When the band of the O-H stretch of hydrogen-bonded OH bonded to Si (the higher in wavenumber of 2 such; one mode per cell) at the reacting site after the step Sn-O-H* + HfCl4 → Sn-O-HfCl3* + HCl (earlier: SnCl4 binds at O-H and loses Cl as HCl, then H2O replaces the grafted group's Cl with OH, releasing HCl (three times)) on hydroxylated α-cristobalite SiO2(101) (single silanols, 4.9 OH/nm²) (lateral cell size 1.6 nm²) is calculated with r2SCAN+rVV10 (remark: such values missed their lab check in r2SCAN+rVV10; the product may have lower forms; rough for a hydrogen-bonded group), the anharmonic wavenumber (Morse estimate) is 3472 cm-1.